Simulation summary

According to r²SCAN+rVV10, a surface Mo atom (bonded to O and 10 Mo, and to N of the adsorbate; 0.9 Å below the adsorbate-free surface's top heavy atom; one of 2 alike) beside reacted ZrCp(NMe2)3 (split into C9H17N2Zr (on Mo and O) and C2H6N (on Mo)) on Mo(110), with half a layer of O in threefold hollows (2×1) (coverage 0.89 per nm²) (remark: other products may be lower) has a bond length Mo-O of 2.15 Å, a shortest bond length Mo-Mo of 2.58 Å, a longest bond length Mo-Mo of 3.34 Å and a bond length Mo-N (to the adsorbate) of 2.45 Å.